r2SCAN-D4//rev-vdW-DF2 predicts that gaseous In2(C5H10N)2(Me)4 in the saturated vapor over solid In2(C5H10N)2(Me)4 (C5H10N has SMILES [NH-]C1CCCC1) (molecular crystal, space group P21, hypothetical packing copied from the Al analogue) (remark: the same calculation in rev-vdW-DF2 missed its lab check on differences between like compounds; melting and decomposition are ignored; this method overstates metal-organics' vapor pressures, on average over tenfold; the real compound may be bridged, and far less volatile) has a mole fraction (at the temperature where the vapor pressure is 1 Torr) of 1.
rev-vdW-DF2 predicts that gaseous Ga2(C2H6NO)2(Et)4 in the saturated vapor over solid Ga2(C2H6NO)2(Et)4 (C2H6NO has SMILES NCC[O-]) (hypothetical molecular crystal built by substitution into the Al analogue's structure, P21/c, 2 f.u. per primitive cell) (remark: this method missed its lab check on differences between like compounds; melting and decomposition are ignored; this method overstates metal-organics' vapor pressures, on average over tenfold; the molecule's bonding changes as it leaves the crystal; this functional's sublimation energies depend on the pseudopotentials) has a mole fraction (at the temperature where the vapor pressure is 1 Torr) of 0.51.